First-principles data

r2SCAN+U run on MgV2O10P2 in C2/m finished: bulk modulus = 73 GPa
DFT-r2SCAN run on Nb3Sc2Ge3 in Amm2 finished: bulk modulus = 140 GPa
r2SCAN+rVV10 run on ZnNa2Br4 in Pnma finished: bulk modulus = 18 GPa
r2SCAN+rVV10 run on C12H10Br2N2Zn in P-1 finished: bulk modulus = 12 GPa